The (110) surface of PbHg2F6 (space group Immm) was studied in r2SCAN, where its ionization potential equals 7.21 eV.

a RaSiF$_{6}$(110) slab (space group F$\bar{4}$3m) was studied in r2SCAN, where its ionization potential equals 9.14 eV.

The (21-31) surface of TeO3 (space group R-3c) was studied in r²SCAN+rVV10, where its ionization potential equals 6.35 eV.

Within r2SCAN, the (100) surface of Li2MgZnP2 (space group P-4m2) is found to have an ionization potential of 4.17 eV.